1. Al_In-H complex near the amorphous Al₂O₃/bixbyite In₂O₃(001) interface, at a depth of 6.6 Å from interface 1 in bixbyite In₂O₃: HISS (remark: one site in one model; a metastable level in HSE06; its depth differs with its charge; the same calculation in HSE06 missed its lab check) thermodynamic charge transition level ε(+3/+2) above the valence-band maximum of bixbyite In₂O₃ 1.97 eV, thermodynamic charge transition level ε(+2/+1) above the valence-band maximum of bixbyite In₂O₃ 0.54 eV